DFT results

Experiment gives AgInSe2 (I-42d) a band gap of 1.2 eV. At the HISS level, chalcopyrite AgInSe2 (I-42d) shows a theoretical lowest direct bandgap of 1.307 eV. According to DFT (PBEsol), BaFO2Sc (P4/mmm) has an average volume per atom of 14.2 A^3/atom. According to PET-MAD-S 1.6 (machine-learned potential), Ba2Cu2La2S4SeTe (Amm2) has a formation enthalpy of -1.91 eV atom⁻¹. According to DFT (r2SCAN), AsGa3In3P3Sb2 (Cm) has a mean bond length at the P site for 4-fold coordination of 2.496 Å and a mean bond length at the As site for 4-fold coordination of 2.526 Å.